Within r2SCAN, the Pd$_{4}$Se (1 0 0) surface (P$\bar{4}$2$_{1}$c, #114) is found to have a r2SCAN-calculated energy of nondissociative adsorption of CH$_{4}$ of -0.28 eV.

Within r2SCAN, the Ru$_{3}$Sc$_{5}$ (0001) surface (P6$_{3}$/mcm, #193) is found to have a r2SCAN-calculated energy of nondissociative adsorption of CH$_{4}$ of -0.25 eV.

Within r2SCAN, the In$_{3}$La$_{3}$Pt$_{2}$Ru (11$\bar{2}$1) surface (P$\bar{6}$, #174) is found to have a r2SCAN-calculated energy of nondissociative adsorption of CH$_{4}$ of -0.25 eV.

the Ru$_{3}$Y$_{5}$ (2 1 1) surface (P4/ncc, #130) was studied in r2SCAN, where its r2SCAN-calculated energy of nondissociative adsorption of CH$_{4}$ equals -0.25 eV.

Within r2SCAN, the (0001) surface of Y2Th3Sn3 (P63/mcm) is found to have a r2SCAN-calculated energy of nondissociative adsorption of CH$_{4}$ of -0.31 eV.

Within r2SCAN, the Ga$_{7}$InSb$_{8}$ (1 1 0) surface (F$\bar{4}$3m, #216) is found to have a r2SCAN-calculated energy of nondissociative adsorption of CH$_{4}$ of -0.09 eV.

the AlS$_{8}$Ta$_{4}$ (01$\bar{1}$2) surface (R3m, #160) was studied in r2SCAN, where its r2SCAN-calculated energy of nondissociative adsorption of CH$_{4}$ equals -0.10 eV.

the BCMo$_{2}$ (0 1 0) surface (Cmcm, #63) was studied in r2SCAN, where its r2SCAN-calculated energy of nondissociative adsorption of CH$_{4}$ equals -0.09 eV.